Computed values

elementary step Ta(CH3)3Cl2* + AlCl2* → Ta(CH3)3Cl* + AlCl3* on Al-terminated Al3Ta(110)
functional: harmonic transition-state theory on RPBE//rev-vdW-DF2
remark: the barrier may be too low, as DFT didn't follow the whole path; no saddle, as the path falls straight to the products
log10 of the reverse rate constant in s⁻¹ at 300 °C, per site at unit coverages: -4.4

CH<sub>3</sub>N* → CH<sub>3</sub>* + N* on Co/Si-terminated CoSi(100)
functional: harmonic transition-state theory on r²SCAN+rVV10//rev-vdW-DF2
remark: the same calculation in rev-vdW-DF2 missed its lab check on barriers; the energy of spin polarization is rev-vdW-DF2's; the slab's lower magnetic state isn't used
log10 of the reverse rate constant in s⁻¹ at 300 °C, per site at unit coverages: 0.2

N<sub>2</sub>O(ads) → NO(ads) + N(ads) on the Mo(110) surface
functional: harmonic transition-state theory on r²SCAN+rVV10//rev-vdW-DF2
remark: the same calculation in rev-vdW-DF2 missed its lab check on barriers; it probably has a faster way to split; only an estimate, as no saddle converged; a reactant or product has no intact minimum
log10 of the reverse rate constant in s⁻¹ at 300 °C, per site at unit coverages: -11.1

reaction Al(CH3CH(CH2)CH3)2(CH3)* → Al(CH3CH(CH2)CH3)(CH3)* + CH3CH(CH2)CH3* on Al-terminated Al3Ti(110)
functional: harmonic transition-state theory on RPBE//rev-vdW-DF2
log10 of the reverse rate constant in s⁻¹ at 300 °C, per site at unit coverages: 3.4
log10 of the probability of reaction per surface impingement from the gas at 300 °C: -13.6

surface reaction PtCl2(CO)2(ads) + SiH3(ads) → PtCl(CO)2(ads) + SiH3Cl(ads) on Si-terminated PtSi(011) (lattice parameters b < a < c)
functional: harmonic transition-state theory on optB88-vdW//rev-vdW-DF2
remark: the same calculation in rev-vdW-DF2 missed its lab check on barriers; a bond is so stretched that an adsorbate may be little more than its pieces; the barrier may be far too high, as the path may not begin at the reactant's lowest pose; further bonds break past the saddle
log10 of the reverse rate constant in s⁻¹ at 300 °C, per site at unit coverages: 8.8

reaction SiH3Cl* → SiH3* + Cl* on Si-terminated C54-TiSi2(111) precovered with 10.3 Cl per nm², surface cell area 1.36 nm²
functional: harmonic transition-state theory on RPBE//rev-vdW-DF2
remark: the surface itself rearranges; the layer rearranges into a lower form than its reference; the layer has a lower arrangement that the search missed; the barrier may be too high, as the path starts above the reactants' lowest state; counts from the reactant's rearranged layer; the top may be too high, as its layer is in a higher form than the reactant's; may include a further rebuilding of the surface
log10 of the reverse rate constant in s⁻¹ at 300 °C, per site at unit coverages: -1.7

reaction HCOOH* → HCO* + OH* on Ru(0001) precovered with 1.3 (EtCp) per nm², surface cell area 1.59 nm²
functional: harmonic transition-state theory on rev-vdW-DF2
remark: this method missed its lab check on clean surfaces' barriers; an adsorbed state may be short-lived
log10 of the reverse rate constant in s⁻¹ at 300 °C, per site at unit coverages: 5.0

the reaction Ru(CH3)Cl3* + H* → RuCl3* + CH4* on Al-terminated RuAl(100)
functional: harmonic transition-state theory on rev-vdW-DF2
remark: this method missed its lab check on barriers; a bond is so stretched that an adsorbate may be little more than its pieces
log10 of the reverse rate constant in s⁻¹ at 300 °C, per site at unit coverages: 5.8